CH$_{2}$F$_{2}$/hydroxylated α-Al$_{2}$O$_{3}$(0001), bridging OH density 15.3 nm⁻², not dissociated, surface concentration 0.73E14 cm-2 by r2SCAN+rVV10 → net Bader charge of the adsorbate -0.02 e, ΔE$_{vac}$ on adsorption 0.08 eV
additional NH on Ir(111) already covered with 5.8 NH/nm², slab area 1.03 × 10⁻¹⁴ cm² per cell by rev-vdW-DF2 → net Bader charge of the adsorbate -0.56 e, work-function difference between the surface with and without the adsorbate -0.32 eV, maximum harmonic vibrational wavenumber of the adsorbate 3349 1/cm
CHCC(C)CC adsorbed on Ru(10-11) by rev-vdW-DF2 → net Bader charge of the adsorbate -1.53 e, ΔΦ upon adsorption (1 adsorbate per 0.93 nm²) -0.19 eV, maximum harmonic vibrational wavenumber of the adsorbate 3055 1/cm
Si(CH$_{3}$)(OC(CH$_{3}$)(CHC(CH$_{3}$)(O))) on a (110)-oriented molybdenum surface by rev-vdW-DF2 → net Bader charge of the adsorbate -1.61 e, ΔΦ upon adsorption (1 adsorbate per 1.12 nm²) -0.87 eV, maximum harmonic vibrational wavenumber of the adsorbate 3031 1/cm
Ti(CH$_{3}$)Cl$_{2}$ adsorbed on the Al-terminated (110) surface of γ-TiAl by rev-vdW-DF2 → net Bader charge of the adsorbate -1.11 e, ΔΦ upon adsorption (1 adsorbate per 1.37 nm²) 0.11 eV, maximum harmonic vibrational wavenumber of the adsorbate 3002 1/cm
atomic F adsorbed on amorphous SiO2 with 4.1 Si-CH3 per nm², coverage 0.69 per nm² by r2SCAN+rVV10 (remark: one small patch, and a learned potential made the glass; at best metastable, as a reacted form is lower in r2SCAN+rVV10) → net Bader charge of the adsorbate -0.86 e, ΔE$_{vac}$ on adsorption 0.12 eV, size of the Hirshfeld-partitioned spin moment on the adsorbed species 0.01 μB
CH$_{3}$C(C)CH adsorbed on the Rh (111) facet by rev-vdW-DF2 → net Bader charge of the adsorbate -0.43 e, ΔΦ upon adsorption (1 adsorbate per 1.01 nm²) -0.65 eV, maximum harmonic vibrational wavenumber of the adsorbate 3029 1/cm
SiH3(NiPr2) adsorbed on bare W(110), coverage 0.88 per nm², intact by r2SCAN+rVV10 (remark: partly dissociated, with a bond stretched by over 18%; at best metastable, as a reacted form is lower in r2SCAN+rVV10) → net Bader charge of the adsorbate -0.65 e, ΔΦ$_{ads}$ -0.84 eV
adsorbed F$_{2}$ on β-Si$_{3}$N$_{4}$(0001) terminated with 6.0 F plus 6.0 NH per nm², not dissociated, surface concentration 0.67E14 cm-2 by r2SCAN+rVV10 (remark: at best metastable, as a reacted form is lower in r2SCAN+rVV10) → net Bader charge of the adsorbate -0.01 e, ΔE$_{vac}$ on adsorption -0.02 eV